Q: What does r²SCAN with a full core hole give for an O atom (of a hydroxyl; neighbours Ga at 1.92 Å (which has 5 O), Zn at 2.00 Å (4 O); H at 0.995 Å; 1.0 Å from the defect) at interstitial H (charge +1; as a hydroxyl; nearest metals Ga at 2.3 Å, Zn at 2.5 Å, Zn at 2.9 Å, In at 3.0 Å and In at 3.1 Å) in amorphous oxide with a metal composition of In:Ga:Zn = 2:2:1 (1 eV broadening, energies calibrated against the measured ZnO peak) (remark: not checked against measurements; a learned potential made the glass)?
A: The cross section at the 1st of 2 maxima in the O K-edge NEXAFS spectrum is 1.19 Mb and the absolute height of the 2nd of 2 peaks in the oxygen K-edge absorption spectrum is 1.42 Mb.

Task: estimate the LAK with a full core hole on r²SCAN geometries result for an O atom (neighbours Ga at 1.85 Å (which has 4 O), In at 2.13 Å (5 O), In at 2.22 Å (6 O)) in InGaZnO4 with an amorphous structure (defect-free quenched model 1 in its rearranged, lower-energy state, convolved with a 1 eV broadening function, energy axis calibrated on the observed ZnO peak) (remark: not checked against measurements; a learned potential made the glass).
Answer: cross section at the 1st of 3 maxima in the O K-edge NEXAFS spectrum 1.22 Mb, absolute height of the 2nd of 3 peaks in the oxygen K-edge absorption spectrum 0.69 Mb and oxygen K-edge X-ray absorption cross section at peak 3 of 3 0.54 Mb

Task: estimate the r²SCAN with half a core hole result for an O atom (neighbours Ga at 1.82 Å (which has 4 O), Zn at 1.93 Å (4 O), In at 2.29 Å (6 O)) in amorphous oxide with a metal composition of In:Ga:Zn = 1:1:2 (defect-free, melt-quenched sample 4, broadened by 1 eV, energy scale aligned to the experimental peak of ZnO) (remark: not checked against measurements; a learned potential made the glass).
Answer: cross section at the 1st of 2 maxima in the O K-edge NEXAFS spectrum 1.08 Mb and absolute height of the 2nd of 2 peaks in the oxygen K-edge absorption spectrum 0.45 Mb

Q: What does r²SCAN with half a core hole give for an O atom (neighbours Zn at 1.93 Å (which has 2 O), Zn at 2.05 Å (4 O), In at 2.14 Å (5 O), In at 2.15 Å (5 O); 3.14 Å from the defect) at an O vacancy (charge 0; the missing O was bonded to 1 In and 3 Zn; nearest metals Zn at 1.5 Å, Zn at 1.7 Å, Zn at 1.8 Å, In at 2.3 Å and Zn at 3.3 Å) in amorphous In-Ga-Zn oxide (In:Ga:Zn = 1:1:4) (1 eV broadening, energy scale calibrated to ZnO's measured peak) (remark: not checked against measurements; a learned potential made the glass)?
A: The cross section at the 1st of 3 maxima in the O K-edge NEXAFS spectrum is 0.89 Mb, the absolute height of the 2nd of 3 peaks in the oxygen K-edge absorption spectrum is 1.00 Mb and the oxygen K-edge X-ray absorption cross section at peak 3 of 3 is 0.51 Mb.

Task: estimate the LAK with a full core hole on r²SCAN geometries result for an O atom (neighbours In at 2.08 Å (which has 4 O), Zn at 2.09 Å (5 O), In at 2.11 Å (5 O), In at 2.52 Å (6 O)) in amorphous oxide with a metal composition of In:Ga:Zn = 10:1:1 (defect-free, melt-quenched sample 3, broadened by 1 eV, energy scale aligned to the experimental peak of ZnO) (remark: not checked against measurements; a learned potential made the glass).
Answer: cross section at the 1st of 4 maxima in the O K-edge NEXAFS spectrum 0.95 Mb, absolute height of the 2nd of 4 peaks in the oxygen K-edge absorption spectrum 0.87 Mb, oxygen K-edge X-ray absorption cross section at peak 3 of 4 0.80 Mb and photoabsorption cross-section σ at O K-edge peak 4 of 4 0.45 Mb

Q: What does r²SCAN with a full core hole give for an O atom (neighbours In at 2.01 Å (which has 4 O), In at 2.17 Å (6 O), In at 2.30 Å (6 O), Zn at 2.32 Å (5 O); 2.28 Å from the defect) at an O vacancy (charge +2; the missing O was bonded to 2 In and 1 Zn; nearest metals Zn at 2.0 Å, In at 2.4 Å, In at 2.6 Å, In at 3.1 Å and Zn at 3.1 Å) in amorphous oxide with a metal composition of In:Ga:Zn = 4:2:3 (1 eV broadening, energies calibrated against the measured ZnO peak) (remark: not checked against measurements; a learned potential made the glass)?
A: The cross section at the 1st of 3 maxima in the O K-edge NEXAFS spectrum is 1.04 Mb, the absolute height of the 2nd of 3 peaks in the oxygen K-edge absorption spectrum is 0.56 Mb and the oxygen K-edge X-ray absorption cross section at peak 3 of 3 is 0.56 Mb.

Q: What does LAK with a full core hole on r²SCAN geometries give for an O atom (neighbours Ga at 1.85 Å (which has 4 O), Ga at 1.85 Å (4 O), Ga at 2.04 Å (6 O); 2.68 Å from the defect) at an O vacancy (charge +2; the missing O was bonded to 2 In and 1 Ga; nearest metals In at 2.4 Å, Ga at 2.6 Å, Ga at 2.8 Å, In at 3.0 Å and Ga at 3.2 Å) in amorphous In-Ga-Zn oxide (In:Ga:Zn = 1:2:1) (1 eV broadening, energy scale calibrated to ZnO's measured peak) (remark: not checked against measurements; a learned potential made the glass)?
A: The cross section at the 1st of 3 maxima in the O K-edge NEXAFS spectrum is 1.36 Mb, the absolute height of the 2nd of 3 peaks in the oxygen K-edge absorption spectrum is 0.57 Mb and the oxygen K-edge X-ray absorption cross section at peak 3 of 3 is 0.56 Mb.

Q: What does r²SCAN with a full core hole give for an O atom (neighbours Zn at 1.92 Å (which has 4 O), In at 2.09 Å (6 O), In at 2.15 Å (5 O)) in amorphous In-Zn-O with In:Zn = 1:3 (defect-free, melt-quenched sample 1, broadened by 1 eV, energy scale aligned to the experimental peak of ZnO) (remark: not checked against measurements; a learned potential made the glass)?
A: The cross section at the 1st of 3 maxima in the O K-edge NEXAFS spectrum is 0.86 Mb, the absolute height of the 2nd of 3 peaks in the oxygen K-edge absorption spectrum is 0.74 Mb and the oxygen K-edge X-ray absorption cross section at peak 3 of 3 is 0.89 Mb.